crystal	space group	system	functional	result
Mg2Zn2Se3Te	C2	-	r2SCAN	lowest zone-center optical phonon frequency (negative if imaginary) 70.05 cm^-1; average ε∞ 5.485; directionally averaged long-wavelength refractive index 2.342
AgSb3S6	C2/m	-	PET-OMAD-S (machine-learned potential)	lowest zone-center optical phonon frequency (negative if imaginary) 45.12 cm^-1
monoclinic NO2	P21/c	at 2 GPa	r2SCAN+D3(BJ)	lowest zone-center optical phonon frequency (negative if imaginary) 62.63 cm^-1
B20 RuGe	P213	-	WC	lowest zone-center optical phonon frequency (negative if imaginary) 114.0 cm^-1
FrCs2TaO4	I-42m	-	PET-MAD-S 1.6 (machine-learned potential)	lowest zone-center optical phonon frequency (negative if imaginary) -49.25 cm^-1
Cu2HgSiS4	I-42m	-	r2SCAN	lowest zone-center optical phonon frequency (negative if imaginary) 44.79 cm^-1; orientation-averaged phonon thermal conductivity at 300 K 1.871 W/m-K; phonon thermal conductivity κph in the plane normal to c at 300 K 2.180 W/m-K; isotopically pure lattice thermal conductivity κ_pure at 300 K, averaged over x, y and z 1.880 W/m-K
Mg3Zr2	R-3m	+3% biaxial strain in the (0001) plane, other dimensions held	r2SCAN	lowest zone-center optical phonon frequency (negative if imaginary) 64.63 cm^-1
GaGe2SbSe5	P3m1	-	r2SCAN+rVV10	lowest zone-center optical phonon frequency (negative if imaginary) 20.06 cm^-1
Hg3Zn3Se4Te2	Cm	pressurized to 1 GPa	Stillinger-Weber (force field)	lowest zone-center optical phonon frequency (negative if imaginary) 49.03 cm^-1
inverse Heusler Co2NiGa	-	-	PET-OMat-S (machine-learned potential)	lowest zone-center optical phonon frequency (negative if imaginary) 173.0 cm^-1
Ga3NSb2	I-4m2	-	r2SCAN	lowest zone-center optical phonon frequency (negative if imaginary) 36.88 cm^-1
In7PAs6	R3m	pressurized to 6 GPa	r2SCAN	lowest zone-center optical phonon frequency (negative if imaginary) 24.62 cm^-1
CdGa4As4Se	R3m	-	PET-OMat-S+D3(BJ) (machine-learned potential)	lowest zone-center optical phonon frequency (negative if imaginary) 30.12 cm^-1
L12 CoPt3	-	shear strain of +1.2% between the [110] and [001] directions	r2SCAN	lowest zone-center optical phonon frequency (negative if imaginary) 112.5 cm^-1
YMn2Si2	I4/mmm	-	PET-OMat-S (machine-learned potential)	lowest zone-center optical phonon frequency (negative if imaginary) 170.3 cm^-1
Sc2Ru3In	Cmmm	-	HSE12s	lowest zone-center optical phonon frequency (negative if imaginary) 107.1 cm^-1